zinc-blende GaP (F-43m), N on P's site next to O on P's site, charge 0, spin 1/2, about Cs symmetry, nucleus: P with 4 Ga at 2.35 to 2.38 Å, 5.51 Å from the atom with the most spin / DD-PBE0 on HSE06 geometries (remark: the isotropic part lacks core polarization) / isotropic ³¹P hyperfine coupling constant: 42.2 MHz / anisotropic part of the ³¹P hyperfine tensor, (A∥ − a_iso)/2: 4.27 MHz
zincblende InP, complex of a selenium-on-phosphorus substitution and a missing phosphorus atom (Se_P–V_P), charge +1, spin 1/2, about C1 symmetry, nucleus: P with 4 In at 2.54 to 2.57 Å, 6.46 Å from the atom with the most spin / r2SCAN on HSE06 geometries (remark: this charge is never the stable one; the isotropic part lacks core polarization) / isotropic ³¹P hyperfine coupling constant: 147 MHz / anisotropic part of the ³¹P hyperfine tensor, (A∥ − a_iso)/2: 18.8 MHz